Computed values

We ran LAK on r²SCAN geometries on an O vacancy holding one H (charge 0; as H on metal; the missing O was bonded to 2 Ga and 1 Zn; nearest metals Ga at 1.8 Å, Ga at 1.8 Å, In at 3.0 Å, Zn at 3.1 Å and Zn at 4.0 Å) in amorphous InGaZnO4 of low density (5.24 g/cm³) (remark: not checked against measurements; a learned potential made the glass; this form is never the stable one in HSE06) and found that its standard deviation of the full EPR spectrum due to In, Ga and H hyperfine splittings is 759.1 mT, its standard deviation σ of the entire In, Ga and H hyperfine pattern in ESR after removing the nucleus with the largest contribution is 7.1 mT and its spin PR (fraction of the ~170-atom supercell) is 0.021.